DFT results

KNaLaTaO5 [P4/nmm, #129], 300 K | r2SCAN | frequency below which heat is carried in 100 nm grains (50%) 62 cm-1 | frequency below which heat is carried in 100 nm grains (90%) 364 cm-1
SrSi2O5 [Cmce, #64], 300 K | r2SCAN | frequency below which heat is carried in 100 nm grains (50%) 128 cm-1 | frequency below which heat is carried in 100 nm grains (90%) 424 cm-1
MgFeSiO4 [Pnma, #62], 300 K | r2SCAN+U | frequency below which heat is carried in 100 nm grains (50%) 99 cm-1 | frequency below which heat is carried in 100 nm grains (90%) 259 cm-1
InGa2N3 [Cc], at 600 K | r2SCAN | frequency below which heat is carried in 100 nm grains (50%) 113 cm-1 | frequency below which heat is carried in 100 nm grains (90%) 222 cm-1
BaAu2P4 [Fddd, #70], 300 K | r2SCAN | frequency below which heat is carried in 100 nm grains (50%) 110 cm-1 | frequency below which heat is carried in 100 nm grains (90%) 230 cm-1
Ba3GaS4Cl [Pnma, #62], 300 K | r2SCAN+rVV10 | frequency below which heat is carried in 100 nm grains (50%) 36 cm-1 | frequency below which heat is carried in 100 nm grains (90%) 106 cm-1
Sr2CaTeO6 [P21/c, #14], 300 K | r2SCAN | frequency below which heat is carried in 100 nm grains (50%) 63 cm-1 | frequency below which heat is carried in 100 nm grains (90%) 175 cm-1
LiSrBO3 [P21/c, #14], 600 K | r2SCAN | frequency below which heat is carried in 100 nm grains (50%) 63 cm-1 | frequency below which heat is carried in 100 nm grains (90%) 137 cm-1
Zr2RuPtBi2 [I-42d, #122], 600 K | r2SCAN | frequency below which heat is carried in 100 nm grains (50%) 54 cm-1 | frequency below which heat is carried in 100 nm grains (90%) 104 cm-1
MgMnP4O12 [C2/c, #15], 300 K | r2SCAN+U | frequency below which heat is carried in 100 nm grains (50%) 64 cm-1 | frequency below which heat is carried in 100 nm grains (90%) 295 cm-1
2H-silver gallium oxide [P63/mmc, #194], 300 K | r2SCAN | frequency below which heat is carried in 100 nm grains (50%) 116 cm-1 | frequency below which heat is carried in 100 nm grains (90%) 261 cm-1
cobalt dioxide [C2/m, #12], 300 K | r2SCAN+U+rVV10 | frequency below which heat is carried in 100 nm grains (50%) 196 cm-1 | frequency below which heat is carried in 100 nm grains (90%) 380 cm-1